Relaxed structures from a DFT study of Mg at the Σ13 (31-40)[0001] symmetric tilt grain boundary in hcp Ru

They can include metastable forms and reference structures, such as a clean host or a free molecule. Learned potentials proposed many of the starting structures, and made any amorphous part.

A periodic cell (MgRu143), relaxed in r2SCAN with the first 24 atoms held:
144
Lattice="8.5247 0 0 4.2623 9.7498 0 0 0 23.9904" pbc="T T T"
Ru 3.197 2.252 0.565
Ru 7.459 2.252 0.565
Ru 5.328 8.077 0.669
Ru 9.591 8.077 0.669
Ru 7.459 9.561 0.87
Ru 11.722 9.561 0.87
Ru 5.328 5.434 0.982
Ru 9.591 5.434 0.982
Ru 3.197 6.902 1.822
Ru 7.459 6.902 1.822
Ru 5.328 2.799 1.96
Ru 9.591 2.799 1.96
Ru 5.328 7.674 22.031
Ru 9.591 7.674 22.031
Ru 3.197 2.027 22.169
Ru 7.459 2.027 22.169
Ru 1.066 0.559 23.008
Ru 5.328 0.559 23.008
Ru 3.197 4.686 23.12
Ru 7.459 4.686 23.12
Ru 5.328 3.202 23.321
Ru 9.591 3.202 23.321
Ru 3.197 7.127 23.426
Ru 7.459 7.127 23.426
Ru 3.197 4.312 2.216
Ru 7.46 4.312 2.217
Ru 1.066 0.19 2.478
Ru 5.328 0.191 2.478
Ru 3.198 1.633 3.036
Ru 7.46 1.633 3.037
Ru 5.328 7.283 3.233
Ru 9.591 7.282 3.232
Ru 7.46 8.791 3.573
Ru 11.722 8.792 3.571
Ru 5.328 4.68 3.742
Ru 9.592 4.68 3.742
Ru 3.198 6.144 4.315
Ru 7.46 6.146 4.316
Ru 1.067 2.044 4.525
Ru 5.328 2.045 4.525
Ru 3.198 3.549 4.857
Ru 7.46 3.549 4.856
Ru 5.332 9.183 5.072
Ru 9.589 9.183 5.072
Ru 3.197 0.917 5.613
Ru 7.46 0.914 5.622
Ru 5.328 6.545 5.812
Ru 9.591 6.545 5.812
Ru 7.461 8.05 6.168
Ru 11.723 8.052 6.167
Ru 5.329 3.939 6.369
Ru 9.593 3.939 6.369
Ru 3.198 5.424 6.922
Ru 7.46 5.416 6.909
Ru 1.067 1.308 7.121
Ru 5.329 1.308 7.122
Ru 3.198 2.808 7.458
Ru 7.461 2.812 7.458
Ru 5.332 8.458 7.665
Ru 9.589 8.458 7.665
Ru 3.198 0.175 8.229
Ru 7.46 0.172 8.2
Ru 5.327 5.805 8.41
Ru 9.594 5.805 8.41
Ru 7.461 7.308 8.752
Ru 11.723 7.325 8.752
Ru 5.329 3.221 8.956
Ru 9.592 3.221 8.955
Ru 3.199 4.655 9.507
Ru 7.461 4.652 9.505
Ru 1.105 0.513 9.746
Ru 5.291 0.513 9.746
Ru 7.461 2.036 10.029
Ru 3.198 2.057 10.034
Ru 5.375 7.705 10.163
Ru 9.548 7.705 10.163
Ru 7.462 9.173 10.997
Ru 5.346 5.023 11.122
Ru 9.576 5.022 11.123
Mg 11.723 9.162 11.233
Ru 3.197 6.471 11.325
Ru 7.46 6.513 11.347
Ru 5.336 2.584 11.424
Ru 9.587 2.583 11.424
Ru 5.34 7.482 12.561
Ru 9.581 7.482 12.562
Ru 3.199 1.679 12.672
Ru 7.461 1.711 12.695
Ru 1.113 0.149 12.911
Ru 5.285 0.15 12.909
Ru 3.197 4.301 12.999
Ru 7.46 4.341 13.013
Ru 5.325 2.86 13.819
Ru 9.596 2.86 13.818
Ru 3.199 6.97 13.936
Ru 7.46 6.96 13.968
Ru 5.323 5.441 14.226
Ru 9.597 5.442 14.227
Ru 7.461 9.567 14.512
Ru 11.723 9.577 14.485
Ru 5.326 8.121 15.043
Ru 9.595 8.121 15.043
Ru 3.198 2.469 15.237
Ru 7.46 2.476 15.244
Ru 1.062 0.969 15.581
Ru 5.334 0.969 15.58
Ru 3.198 5.076 15.748
Ru 7.46 5.075 15.75
Ru 5.328 3.601 16.325
Ru 9.592 3.602 16.325
Ru 7.46 7.701 16.535
Ru 11.722 7.702 16.531
Ru 5.327 6.199 16.864
Ru 9.592 6.199 16.863
Ru 3.197 0.566 17.081
Ru 7.459 0.564 17.083
Ru 5.328 8.829 17.622
Ru 9.591 8.83 17.622
Ru 3.198 3.196 17.82
Ru 7.46 3.197 17.822
Ru 1.067 1.69 18.18
Ru 5.328 1.69 18.18
Ru 3.198 5.807 18.373
Ru 7.46 5.806 18.377
Ru 5.329 4.323 18.919
Ru 9.592 4.324 18.919
Ru 7.46 8.436 19.134
Ru 11.723 8.436 19.133
Ru 5.329 6.933 19.463
Ru 9.591 6.934 19.462
Ru 3.197 1.284 19.674
Ru 7.46 1.284 19.673
Ru 5.329 9.565 20.251
Ru 9.592 9.565 20.251
Ru 3.198 3.924 20.419
Ru 7.46 3.924 20.418
Ru 1.066 2.418 20.758
Ru 5.329 2.418 20.758
Ru 3.197 6.516 20.951
Ru 7.459 6.517 20.952
Ru 5.328 5.071 21.513
Ru 9.591 5.07 21.513
Ru 7.46 9.19 21.778
Ru 11.722 9.189 21.777

A periodic cell (MgRu143), relaxed in r2SCAN with the first 24 atoms held:
144
Lattice="8.5247 0 0 4.2623 9.7498 0 0 0 23.9904" pbc="T T T"
Ru 3.197 2.252 0.565
Ru 7.459 2.252 0.565
Ru 5.328 8.077 0.669
Ru 9.591 8.077 0.669
Ru 7.459 9.561 0.87
Ru 11.722 9.561 0.87
Ru 5.328 5.434 0.982
Ru 9.591 5.434 0.982
Ru 3.197 6.902 1.822
Ru 7.459 6.902 1.822
Ru 5.328 2.799 1.96
Ru 9.591 2.799 1.96
Ru 5.328 7.674 22.031
Ru 9.591 7.674 22.031
Ru 3.197 2.027 22.169
Ru 7.459 2.027 22.169
Ru 1.066 0.559 23.008
Ru 5.328 0.559 23.008
Ru 3.197 4.686 23.12
Ru 7.459 4.686 23.12
Ru 5.328 3.202 23.321
Ru 9.591 3.202 23.321
Ru 3.197 7.127 23.426
Ru 7.459 7.127 23.426
Ru 3.198 4.312 2.214
Ru 7.459 4.312 2.214
Ru 1.066 0.19 2.48
Ru 5.328 0.189 2.482
Ru 3.198 1.633 3.037
Ru 7.459 1.633 3.037
Ru 5.328 7.28 3.234
Ru 9.591 7.282 3.236
Ru 7.46 8.79 3.575
Ru 11.722 8.79 3.575
Ru 5.328 4.68 3.744
Ru 9.591 4.68 3.738
Ru 3.197 6.147 4.323
Ru 7.461 6.147 4.323
Ru 1.066 2.047 4.525
Ru 5.329 2.047 4.528
Ru 3.197 3.549 4.858
Ru 7.461 3.549 4.858
Ru 5.329 9.186 5.071
Ru 9.592 9.183 5.073
Ru 3.197 0.918 5.617
Ru 7.46 0.919 5.617
Ru 5.328 6.547 5.819
Ru 9.591 6.546 5.829
Ru 7.456 8.054 6.174
Ru 11.727 8.054 6.174
Ru 5.33 3.939 6.374
Ru 9.591 3.943 6.373
Ru 3.2 5.417 6.917
Ru 7.457 5.418 6.917
Ru 1.067 1.312 7.128
Ru 5.329 1.31 7.129
Ru 3.196 2.813 7.462
Ru 7.462 2.813 7.463
Ru 5.329 8.459 7.673
Ru 9.592 8.456 7.665
Ru 3.202 0.173 8.233
Ru 7.456 0.173 8.233
Ru 5.329 5.811 8.42
Ru 9.592 5.815 8.406
Ru 7.462 7.317 8.757
Ru 11.721 7.317 8.757
Ru 9.592 3.222 8.946
Ru 5.329 3.212 8.958
Ru 3.231 4.672 9.566
Ru 7.428 4.672 9.565
Ru 1.067 0.538 9.737
Ru 5.33 0.543 9.761
Ru 3.204 2.049 10.016
Ru 7.455 2.049 10.016
Ru 5.33 7.721 10.166
Ru 9.592 7.718 10.168
Ru 7.466 9.219 10.996
Ru 11.718 9.22 10.995
Ru 5.33 5.1 11.176
Mg 9.592 5.085 11.305
Ru 3.258 6.6 11.341
Ru 7.401 6.599 11.34
Ru 9.591 2.542 11.403
Ru 5.33 2.606 11.428
Ru 9.592 7.55 12.547
Ru 5.33 7.533 12.577
Ru 3.205 1.677 12.672
Ru 7.455 1.677 12.673
Ru 1.067 0.219 12.863
Ru 5.33 0.209 12.872
Ru 3.26 4.291 12.921
Ru 7.397 4.292 12.919
Ru 5.329 2.846 13.821
Ru 9.592 2.888 13.784
Ru 3.192 6.955 13.956
Ru 7.469 6.955 13.955
Ru 5.329 5.45 14.22
Ru 9.592 5.454 14.254
Ru 7.463 9.561 14.482
Ru 11.721 9.561 14.482
Ru 5.33 8.12 15.043
Ru 9.592 8.117 15.051
Ru 3.193 2.473 15.23
Ru 7.466 2.473 15.229
Ru 1.066 0.975 15.563
Ru 5.329 0.967 15.578
Ru 3.201 5.074 15.75
Ru 7.456 5.074 15.75
Ru 5.329 3.601 16.316
Ru 9.592 3.607 16.318
Ru 7.457 7.706 16.534
Ru 11.726 7.706 16.534
Ru 5.329 6.202 16.86
Ru 9.591 6.205 16.859
Ru 3.195 0.568 17.071
Ru 7.462 0.568 17.071
Ru 5.329 8.834 17.623
Ru 9.591 8.831 17.622
Ru 3.198 3.196 17.816
Ru 7.46 3.196 17.816
Ru 1.066 1.691 18.172
Ru 5.329 1.69 18.174
Ru 3.199 5.805 18.368
Ru 7.46 5.805 18.367
Ru 5.329 4.322 18.916
Ru 9.592 4.321 18.916
Ru 7.461 8.436 19.132
Ru 11.723 8.436 19.132
Ru 5.329 6.933 19.461
Ru 9.591 6.932 19.461
Ru 3.197 1.284 19.669
Ru 7.461 1.284 19.669
Ru 5.329 9.564 20.249
Ru 9.591 9.563 20.248
Ru 3.198 3.923 20.416
Ru 7.46 3.923 20.416
Ru 1.066 2.417 20.755
Ru 5.329 2.417 20.755
Ru 3.197 6.517 20.95
Ru 7.46 6.517 20.95
Ru 5.329 5.07 21.511
Ru 9.591 5.07 21.51
Ru 7.46 9.189 21.776
Ru 11.722 9.19 21.776

A periodic cell (MgRu143), relaxed in r2SCAN with the first 24 atoms held:
144
Lattice="8.5247 0 0 4.2623 9.7498 0 0 0 23.9904" pbc="T T T"
Ru 3.197 2.252 0.565
Ru 7.459 2.252 0.565
Ru 5.328 8.077 0.669
Ru 9.591 8.077 0.669
Ru 7.459 9.561 0.87
Ru 11.722 9.561 0.87
Ru 5.328 5.434 0.982
Ru 9.591 5.434 0.982
Ru 3.197 6.902 1.822
Ru 7.459 6.902 1.822
Ru 5.328 2.799 1.96
Ru 9.591 2.799 1.96
Ru 5.328 7.674 22.031
Ru 9.591 7.674 22.031
Ru 3.197 2.027 22.169
Ru 7.459 2.027 22.169
Ru 1.066 0.559 23.008
Ru 5.328 0.559 23.008
Ru 3.197 4.686 23.12
Ru 7.459 4.686 23.12
Ru 5.328 3.202 23.321
Ru 9.591 3.202 23.321
Ru 3.197 7.127 23.426
Ru 7.459 7.127 23.426
Ru 3.197 4.311 2.212
Ru 7.459 4.311 2.212
Ru 1.067 0.185 2.481
Ru 5.328 0.185 2.481
Ru 3.198 1.62 3.034
Ru 7.46 1.625 3.035
Ru 5.327 7.269 3.233
Ru 9.592 7.27 3.233
Ru 7.46 8.783 3.575
Ru 11.722 8.785 3.572
Ru 5.331 4.669 3.743
Ru 9.588 4.669 3.743
Ru 3.197 6.131 4.33
Ru 7.46 6.134 4.321
Ru 1.065 2.03 4.528
Ru 5.33 2.03 4.527
Ru 3.198 3.532 4.855
Ru 7.46 3.532 4.863
Ru 5.33 9.171 5.075
Ru 9.591 9.171 5.075
Ru 3.198 0.905 5.629
Ru 7.46 0.898 5.618
Ru 5.328 6.534 5.816
Ru 9.591 6.534 5.817
Ru 7.461 8.034 6.173
Ru 11.723 8.038 6.178
Ru 5.325 3.925 6.372
Ru 9.595 3.926 6.372
Ru 3.198 5.403 6.88
Ru 7.46 5.404 6.905
Ru 1.067 1.281 7.126
Ru 5.329 1.281 7.127
Ru 3.198 2.788 7.454
Ru 7.46 2.788 7.451
Ru 5.33 8.43 7.679
Ru 9.591 8.43 7.68
Ru 3.198 0.13 8.241
Ru 7.461 0.14 8.245
Ru 5.367 5.769 8.409
Ru 9.554 5.769 8.409
Ru 3.199 7.277 8.753
Ru 7.46 7.298 8.772
Ru 5.384 3.184 8.934
Ru 9.537 3.183 8.934
Ru 7.461 4.644 9.547
Mg 3.198 4.581 9.7
Ru 1.046 0.506 9.771
Ru 5.351 0.507 9.771
Ru 3.199 1.937 10.003
Ru 7.461 2.035 10.057
Ru 5.308 7.654 10.166
Ru 9.615 7.655 10.165
Ru 7.461 9.154 11.008
Ru 11.722 9.175 11.049
Ru 5.411 5.069 11.264
Ru 9.509 5.068 11.264
Ru 7.46 6.553 11.346
Ru 5.259 2.611 11.393
Ru 9.664 2.61 11.393
Ru 3.197 6.546 11.389
Ru 7.46 1.735 12.643
Ru 5.346 7.558 12.564
Ru 9.574 7.557 12.564
Ru 3.198 1.701 12.674
Ru 1.059 0.255 12.855
Ru 5.337 0.255 12.855
Ru 3.197 4.359 13.018
Ru 7.46 4.385 13.066
Ru 5.336 2.889 13.801
Ru 9.584 2.888 13.801
Ru 3.198 7.005 13.959
Ru 7.461 7.004 13.973
Ru 5.329 5.492 14.225
Ru 9.59 5.492 14.225
Ru 7.46 9.598 14.476
Ru 11.723 9.606 14.467
Ru 5.327 8.147 15.052
Ru 9.593 8.147 15.052
Ru 3.198 2.494 15.229
Ru 7.46 2.5 15.224
Ru 1.064 0.998 15.567
Ru 5.331 0.998 15.567
Ru 3.197 5.101 15.741
Ru 7.46 5.105 15.749
Ru 5.327 3.625 16.314
Ru 9.592 3.625 16.314
Ru 7.46 7.725 16.539
Ru 11.722 7.728 16.534
Ru 5.327 6.227 16.866
Ru 9.592 6.227 16.866
Ru 3.197 0.587 17.07
Ru 7.459 0.588 17.071
Ru 5.329 8.85 17.623
Ru 9.591 8.85 17.623
Ru 3.198 3.213 17.813
Ru 7.46 3.214 17.812
Ru 1.066 1.709 18.171
Ru 5.329 1.709 18.171
Ru 3.198 5.823 18.372
Ru 7.46 5.824 18.375
Ru 5.329 4.336 18.917
Ru 9.592 4.336 18.917
Ru 11.722 8.45 19.134
Ru 7.46 8.45 19.136
Ru 5.328 6.949 19.463
Ru 9.591 6.949 19.463
Ru 3.197 1.298 19.666
Ru 7.46 1.298 19.666
Ru 5.329 9.575 20.254
Ru 9.591 9.575 20.254
Ru 3.198 3.931 20.417
Ru 7.46 3.93 20.416
Ru 1.066 2.428 20.754
Ru 5.329 2.428 20.754
Ru 3.197 6.524 20.95
Ru 7.46 6.524 20.951
Ru 5.328 5.074 21.512
Ru 9.591 5.074 21.512
Ru 7.46 9.192 21.78
Ru 11.722 9.192 21.78

A periodic cell (MgRu143), relaxed in r2SCAN with the first 24 atoms held:
144
Lattice="8.5247 0 0 4.2623 9.7498 0 0 0 23.9904" pbc="T T T"
Ru 3.197 2.252 0.565
Ru 7.459 2.252 0.565
Ru 5.328 8.077 0.669
Ru 9.591 8.077 0.669
Ru 7.459 9.561 0.87
Ru 11.722 9.561 0.87
Ru 5.328 5.434 0.982
Ru 9.591 5.434 0.982
Ru 3.197 6.902 1.822
Ru 7.459 6.902 1.822
Ru 5.328 2.799 1.96
Ru 9.591 2.799 1.96
Ru 5.328 7.674 22.031
Ru 9.591 7.674 22.031
Ru 3.197 2.027 22.169
Ru 7.459 2.027 22.169
Ru 1.066 0.559 23.008
Ru 5.328 0.559 23.008
Ru 3.197 4.686 23.12
Ru 7.459 4.686 23.12
Ru 5.328 3.202 23.321
Ru 9.591 3.202 23.321
Ru 3.197 7.127 23.426
Ru 7.459 7.127 23.426
Ru 3.197 4.31 2.218
Ru 7.459 4.309 2.218
Ru 1.066 0.188 2.475
Ru 5.329 0.188 2.48
Ru 3.196 1.633 3.039
Ru 7.462 1.633 3.039
Ru 5.329 7.28 3.233
Ru 9.591 7.279 3.235
Ru 7.46 8.788 3.574
Ru 11.722 8.788 3.574
Ru 5.329 4.677 3.74
Ru 9.591 4.676 3.74
Ru 3.199 6.142 4.318
Ru 7.46 6.141 4.318
Ru 1.067 2.034 4.542
Ru 5.328 2.036 4.531
Ru 3.201 3.544 4.858
Ru 7.456 3.544 4.858
Ru 5.329 9.177 5.073
Ru 9.591 9.175 5.077
Ru 3.199 0.903 5.624
Ru 7.459 0.904 5.624
Ru 9.591 6.544 5.817
Ru 5.329 6.553 5.819
Ru 7.46 8.047 6.177
Ru 11.724 8.048 6.177
Ru 5.33 3.934 6.37
Ru 9.592 3.936 6.359
Ru 3.2 5.417 6.912
Ru 7.459 5.417 6.912
Ru 1.067 1.314 7.114
Ru 5.329 1.3 7.129
Ru 3.201 2.799 7.461
Ru 7.458 2.799 7.461
Ru 9.592 8.444 7.683
Ru 5.33 8.46 7.666
Ru 3.24 0.183 8.238
Ru 7.419 0.183 8.237
Ru 5.33 5.792 8.4
Ru 9.592 5.786 8.403
Ru 3.209 7.312 8.752
Ru 7.45 7.312 8.752
Ru 9.592 3.217 8.929
Ru 5.33 3.202 8.953
Ru 3.195 4.655 9.496
Ru 7.465 4.655 9.496
Ru 5.331 0.516 9.824
Mg 1.067 0.436 9.947
Ru 3.223 2.042 10.051
Ru 7.437 2.043 10.051
Ru 5.33 7.636 10.175
Ru 9.592 7.642 10.163
Ru 5.329 5.047 11.131
Ru 9.592 5.06 11.141
Ru 3.203 6.502 11.329
Ru 7.456 6.502 11.329
Ru 7.616 9.085 11.25
Ru 11.566 9.085 11.257
Ru 5.33 2.614 11.433
Ru 9.592 2.645 11.412
Ru 9.592 7.492 12.543
Ru 5.33 7.488 12.562
Ru 3.177 1.71 12.669
Ru 7.482 1.711 12.669
Ru 1.067 0.19 12.943
Ru 5.329 0.275 12.915
Ru 3.202 4.355 13.005
Ru 7.455 4.355 13.005
Ru 5.329 2.875 13.825
Ru 9.592 2.883 13.815
Ru 3.197 6.975 13.956
Ru 7.462 6.975 13.956
Ru 5.329 5.467 14.227
Ru 9.591 5.466 14.22
Ru 7.464 9.586 14.469
Ru 11.718 9.586 14.468
Ru 5.329 8.132 15.038
Ru 9.592 8.134 15.03
Ru 3.196 2.478 15.237
Ru 7.462 2.478 15.238
Ru 1.066 0.973 15.569
Ru 5.329 0.975 15.576
Ru 3.197 5.082 15.746
Ru 7.46 5.082 15.747
Ru 5.329 3.609 16.323
Ru 9.591 3.61 16.323
Ru 7.461 7.713 16.526
Ru 11.722 7.713 16.525
Ru 5.328 6.208 16.861
Ru 9.59 6.212 16.857
Ru 3.196 0.573 17.077
Ru 7.46 0.573 17.077
Ru 5.329 8.837 17.619
Ru 9.591 8.838 17.618
Ru 3.198 3.203 17.817
Ru 7.46 3.203 17.817
Ru 1.066 1.698 18.176
Ru 5.329 1.698 18.179
Ru 3.197 5.816 18.371
Ru 7.461 5.816 18.372
Ru 5.329 4.33 18.917
Ru 9.591 4.329 18.916
Ru 7.46 8.441 19.132
Ru 11.722 8.441 19.132
Ru 5.328 6.94 19.462
Ru 9.591 6.941 19.461
Ru 3.197 1.288 19.671
Ru 7.46 1.288 19.671
Ru 5.329 9.568 20.249
Ru 9.591 9.568 20.249
Ru 3.198 3.927 20.418
Ru 7.46 3.927 20.418
Ru 1.066 2.422 20.757
Ru 5.328 2.422 20.757
Ru 3.197 6.519 20.95
Ru 7.46 6.519 20.95
Ru 5.328 5.073 21.512
Ru 9.591 5.073 21.512
Ru 7.46 9.191 21.776
Ru 11.722 9.191 21.776

A periodic cell (MgRu143), relaxed in r2SCAN with the first 24 atoms held:
144
Lattice="8.5247 0 0 4.2623 9.7498 0 0 0 23.9904" pbc="T T T"
Ru 3.197 2.252 0.565
Ru 7.459 2.252 0.565
Ru 5.328 8.077 0.669
Ru 9.591 8.077 0.669
Ru 7.459 9.561 0.87
Ru 11.722 9.561 0.87
Ru 5.328 5.434 0.982
Ru 9.591 5.434 0.982
Ru 3.197 6.902 1.822
Ru 7.459 6.902 1.822
Ru 5.328 2.799 1.96
Ru 9.591 2.799 1.96
Ru 5.328 7.674 22.031
Ru 9.591 7.674 22.031
Ru 3.197 2.027 22.169
Ru 7.459 2.027 22.169
Ru 1.066 0.559 23.008
Ru 5.328 0.559 23.008
Ru 3.197 4.686 23.12
Ru 7.459 4.686 23.12
Ru 5.328 3.202 23.321
Ru 9.591 3.202 23.321
Ru 3.197 7.127 23.426
Ru 7.459 7.127 23.426
Ru 3.196 4.312 2.223
Ru 7.46 4.312 2.223
Ru 1.066 0.186 2.482
Ru 5.328 0.186 2.483
Ru 3.198 1.628 3.038
Ru 7.46 1.628 3.038
Ru 5.328 7.277 3.239
Ru 9.591 7.275 3.24
Ru 7.461 8.785 3.578
Ru 11.721 8.786 3.578
Ru 5.329 4.674 3.75
Ru 9.591 4.674 3.753
Ru 3.198 6.138 4.326
Ru 7.46 6.138 4.326
Ru 1.066 2.037 4.528
Ru 5.329 2.038 4.532
Ru 3.196 3.541 4.862
Ru 7.463 3.541 4.861
Ru 5.329 9.175 5.075
Ru 9.592 9.178 5.08
Ru 3.194 0.91 5.625
Ru 7.463 0.91 5.625
Ru 5.329 6.539 5.825
Ru 9.591 6.535 5.824
Ru 7.46 8.046 6.178
Ru 11.724 8.046 6.178
Ru 5.33 3.933 6.37
Ru 9.592 3.919 6.391
Ru 3.198 5.406 6.93
Ru 7.46 5.406 6.93
Ru 5.329 1.298 7.134
Ru 1.067 1.3 7.157
Ru 3.204 2.804 7.469
Ru 7.455 2.804 7.469
Ru 9.591 8.44 7.677
Ru 5.329 8.458 7.678
Ru 3.207 0.156 8.233
Ru 7.451 0.155 8.234
Ru 5.329 5.792 8.434
Ru 9.592 5.788 8.441
Ru 3.198 7.299 8.757
Ru 7.461 7.299 8.757
Ru 5.33 3.235 8.95
Ru 9.592 3.222 8.944
Ru 3.178 4.651 9.572
Ru 7.482 4.652 9.572
Ru 1.068 0.468 9.725
Ru 5.329 0.517 9.76
Ru 3.258 2.017 10.031
Ru 7.402 2.016 10.031
Ru 5.33 7.692 10.172
Ru 9.592 7.686 10.173
Ru 7.47 9.194 11.021
Ru 11.712 9.194 11.02
Ru 5.331 5.076 11.17
Ru 9.592 5.12 11.234
Ru 3.204 6.556 11.336
Ru 7.456 6.558 11.337
Mg 9.592 2.537 11.378
Ru 5.33 2.619 11.411
Ru 5.33 7.509 12.558
Ru 9.594 7.537 12.564
Ru 3.256 1.689 12.653
Ru 7.404 1.69 12.654
Ru 1.068 0.18 12.908
Ru 5.331 0.213 12.88
Ru 3.207 4.366 12.952
Ru 7.453 4.367 12.951
Ru 5.329 2.893 13.809
Ru 9.593 2.926 13.788
Ru 3.2 6.98 13.962
Ru 7.461 6.98 13.961
Ru 5.33 5.464 14.216
Ru 9.592 5.473 14.193
Ru 7.461 9.575 14.491
Ru 11.722 9.575 14.491
Ru 5.33 8.143 15.038
Ru 9.592 8.131 15.048
Ru 3.203 2.483 15.21
Ru 7.456 2.483 15.21
Ru 1.067 0.989 15.534
Ru 5.329 0.986 15.571
Ru 3.196 5.082 15.736
Ru 7.462 5.082 15.736
Ru 5.33 3.611 16.315
Ru 9.592 3.595 16.29
Ru 7.46 7.717 16.527
Ru 11.723 7.717 16.527
Ru 5.329 6.209 16.855
Ru 9.591 6.21 16.861
Ru 3.193 0.582 17.063
Ru 7.464 0.582 17.063
Ru 5.329 8.841 17.617
Ru 9.591 8.841 17.617
Ru 3.195 3.205 17.808
Ru 7.463 3.205 17.808
Ru 1.067 1.702 18.171
Ru 5.329 1.701 18.168
Ru 3.198 5.814 18.365
Ru 7.46 5.814 18.365
Ru 5.33 4.33 18.912
Ru 9.592 4.329 18.904
Ru 7.46 8.443 19.131
Ru 11.723 8.443 19.131
Ru 5.329 6.943 19.458
Ru 9.591 6.939 19.457
Ru 3.198 1.29 19.666
Ru 7.46 1.29 19.666
Ru 5.329 9.568 20.247
Ru 9.591 9.569 20.25
Ru 3.197 3.927 20.41
Ru 7.461 3.927 20.41
Ru 1.066 2.422 20.749
Ru 5.329 2.423 20.752
Ru 3.196 6.519 20.947
Ru 7.461 6.519 20.947
Ru 5.329 5.07 21.509
Ru 9.591 5.071 21.511
Ru 7.46 9.191 21.773
Ru 11.722 9.191 21.773

A periodic cell (MgRu143), relaxed in r2SCAN with the first 24 atoms held:
144
Lattice="8.5247 0 0 4.2623 9.7498 0 0 0 23.9904" pbc="T T T"
Ru 3.197 2.252 0.565
Ru 7.459 2.252 0.565
Ru 5.328 8.077 0.669
Ru 9.591 8.077 0.669
Ru 7.459 9.561 0.87
Ru 11.722 9.561 0.87
Ru 5.328 5.434 0.982
Ru 9.591 5.434 0.982
Ru 3.197 6.902 1.822
Ru 7.459 6.902 1.822
Ru 5.328 2.799 1.96
Ru 9.591 2.799 1.96
Ru 5.328 7.674 22.031
Ru 9.591 7.674 22.031
Ru 3.197 2.027 22.169
Ru 7.459 2.027 22.169
Ru 1.066 0.559 23.008
Ru 5.328 0.559 23.008
Ru 3.197 4.686 23.12
Ru 7.459 4.686 23.12
Ru 5.328 3.202 23.321
Ru 9.591 3.202 23.321
Ru 3.197 7.127 23.426
Ru 7.459 7.127 23.426
Ru 3.197 4.311 2.213
Ru 7.459 4.311 2.215
Ru 1.065 0.194 2.477
Ru 5.329 0.194 2.477
Ru 3.197 1.644 3.043
Ru 7.46 1.639 3.039
Ru 5.329 7.286 3.235
Ru 9.59 7.286 3.235
Ru 7.459 8.798 3.569
Ru 11.722 8.796 3.587
Ru 5.329 4.687 3.744
Ru 9.591 4.687 3.744
Ru 3.198 6.155 4.328
Ru 7.46 6.153 4.324
Ru 1.064 2.052 4.532
Ru 5.33 2.052 4.532
Ru 3.197 3.565 4.878
Ru 7.46 3.561 4.859
Ru 5.333 9.194 5.069
Ru 9.588 9.194 5.068
Ru 3.197 0.923 5.62
Ru 7.46 0.914 5.63
Ru 5.323 6.56 5.832
Ru 9.596 6.56 5.831
Ru 11.722 8.069 6.148
Ru 7.461 8.061 6.15
Ru 5.334 3.944 6.375
Ru 9.586 3.945 6.374
Ru 3.197 5.4 6.899
Ru 7.46 5.42 6.904
Ru 1.07 1.321 7.133
Ru 5.326 1.321 7.133
Ru 3.198 2.817 7.471
Ru 7.46 2.802 7.469
Ru 5.378 8.485 7.665
Ru 9.543 8.486 7.665
Ru 3.198 0.206 8.246
Ru 7.461 0.239 8.258
Ru 5.375 5.81 8.425
Ru 9.547 5.81 8.425
Ru 7.461 7.332 8.739
Mg 11.723 7.355 8.759
Ru 5.327 3.228 8.963
Ru 9.592 3.227 8.963
Ru 7.46 4.669 9.518
Ru 3.198 4.659 9.553
Ru 1.076 0.552 9.786
Ru 5.322 0.552 9.785
Ru 3.199 2.074 10.037
Ru 7.461 2.073 10.061
Ru 5.386 7.724 10.174
Ru 9.538 7.724 10.173
Ru 7.462 9.203 11.029
Ru 11.723 9.187 11.05
Ru 5.357 5.074 11.137
Ru 9.566 5.074 11.136
Ru 3.198 6.541 11.32
Ru 7.461 6.562 11.332
Ru 5.318 2.621 11.434
Ru 9.607 2.621 11.434
Ru 5.297 7.497 12.558
Ru 9.625 7.497 12.557
Ru 3.199 1.672 12.674
Ru 7.461 1.674 12.663
Ru 1.071 0.192 12.874
Ru 5.327 0.192 12.875
Ru 3.198 4.298 12.959
Ru 7.46 4.322 12.978
Ru 5.333 2.845 13.821
Ru 9.589 2.845 13.821
Ru 3.199 6.943 13.959
Ru 7.462 6.952 13.951
Ru 5.331 5.435 14.206
Ru 9.591 5.435 14.206
Ru 7.461 9.553 14.479
Ru 11.723 9.553 14.477
Ru 5.333 8.109 15.037
Ru 9.589 8.109 15.037
Ru 3.198 2.459 15.235
Ru 7.461 2.457 15.235
Ru 1.067 0.952 15.573
Ru 5.329 0.952 15.574
Ru 3.198 5.06 15.74
Ru 7.46 5.065 15.736
Ru 5.329 3.594 16.318
Ru 9.592 3.594 16.318
Ru 7.461 7.694 16.527
Ru 11.723 7.695 16.522
Ru 5.329 6.192 16.855
Ru 9.591 6.192 16.855
Ru 3.197 0.557 17.073
Ru 7.46 0.556 17.073
Ru 5.328 8.822 17.617
Ru 9.593 8.822 17.617
Ru 3.198 3.189 17.816
Ru 7.46 3.191 17.813
Ru 1.066 1.684 18.173
Ru 5.33 1.683 18.173
Ru 3.198 5.8 18.367
Ru 7.46 5.799 18.368
Ru 5.33 4.316 18.915
Ru 9.592 4.316 18.915
Ru 7.461 8.43 19.13
Ru 11.723 8.43 19.132
Ru 5.329 6.927 19.459
Ru 9.591 6.928 19.459
Ru 3.198 1.279 19.67
Ru 7.46 1.279 19.67
Ru 5.33 9.56 20.247
Ru 9.591 9.56 20.247
Ru 3.198 3.92 20.415
Ru 7.46 3.92 20.415
Ru 1.067 2.414 20.755
Ru 5.328 2.414 20.755
Ru 3.197 6.513 20.95
Ru 7.46 6.513 20.95
Ru 5.328 5.068 21.51
Ru 9.591 5.068 21.51
Ru 7.46 9.188 21.776
Ru 11.722 9.189 21.773
